First-principles data

amorphous Ga-Zn oxide (Ga:Zn = 1:2), O atom (bonded to 4 Zn; 2.61 Å from the defect) at interstitial H (charge -1; as H on metal; nearest metals Zn at 1.6 Å, Zn at 2.0 Å, Zn at 2.7 Å, Zn at 2.9 Å and Zn at 3.0 Å) | r2SCAN (remark: not checked against measurements; a learned potential made the glass; usually not the lowest form at this charge; includes a lasting rearrangement of the glass; without the cell's charged background, about 0.2 eV higher per unit of positive charge; with the core hole its sign may differ) | initial-state O 1s core-level binding energy shift relative to the O average in the defect-free film -0.21 eV | O 1s binding energy shift without final-state effects, relative to the same atom in the absence of the defect 0.10 eV